Simulation summary

a (11-20)-oriented Al1 As1 Ga2 P2 surface [P3m1] (7.8 Å thin film) was studied in GGA-PBEsol, where its electron affinity (EA) equals 4.27 eV.

Within GGA-PBE, Na_{Hf} in C1 Hf1 N2 Ti2 [P3m1] (1 out of 4) is found to have an energy of substitution of 3.97 eV.

Within DFT-LDA, Se_{I} in potassium tetrafluoroiodate(III) (KIF4) [Fmmm] (1 out of 4) is found to have an energy of substitution of 0.85 eV.

Within DFT-LDA, the (10-10) surface of wurtzite AlN [P63mc] (5.4 Å film) is found to have a theoretical min. direct gap of 2.609 eV. As measured, bulk AlN (wurtzite, P63mc) has a band gap of 6.2 eV (298 K).

Within GGA-PBEsol, Cd1 S4 Se1 Zn4 [R3m] is found to have a conduction-band effective mass of 0.13 m_e.

Within GGA-PBEsol, the (10-10) surface of Co2NiSi6 [P-3m1] (9.8 Å film) is found to have a surface energy of 2.13 J m-2.

CuAu-ordered AlGaAs2 [P-4m2] was studied in r2SCAN meta-GGA, where its theoretical band gap equals 1.47 eV.

Within GGA-PBEsol, the (010) surface of In3Al2As4Sb [Cm] (8.5 Å film) is found to have a mean nearest-neighbour distance of 2.539 Å, a slab thickness d between the centres of the outermost atoms of 7.143 Å and a minimum distance between any two atoms of 2.439 Å.